Computed values

orthorhombic CoAg3 (Pmm2, no. 25), -1.5% uniaxial strain parallel to [100] by GGA-PBEsol (remark: doubtful) => mean Fermi velocity 2.713 10⁵ m/s
AgAlOSe (Pmm2), at 1.5 GPa by r²SCAN+D3(BJ) => mean Fermi velocity 5.386 10⁵ m/s
trigonal Ag2AuSn (P3m1, no. 156), (0001) in-plane biaxial strain of +1% by RPBE => mean Fermi velocity 10.14 10⁵ m/s
In2NAs (P3m1) by r²SCAN+D3(BJ) (remark: doubtful) => mean Fermi velocity 3.661 10⁵ m/s
L12 Pt3Cd, at the lattice parameters of Pt3Zn by GGA-PBEsol (remark: doubtful) => mean Fermi velocity 4.362 10⁵ m/s
hexagonal PtAu (P-6m2, no. 187), ε_biax = +2.25% in the (0001) plane, all other strains zero by revPBE => mean Fermi velocity 6.447 10⁵ m/s, energy relative to the unstrained cell 20.45 meV/atom, mean in-plane stress, positive in tension 7.945 GPa
SnAsGe2 (Pmm2), at 8 GPa by LDA => mean Fermi velocity 10.05 10⁵ m/s
cubic sulfur (Pm-3m, no. 221) by PBE+D3(BJ) (remark: doubtful) => mean Fermi velocity 14.89 10⁵ m/s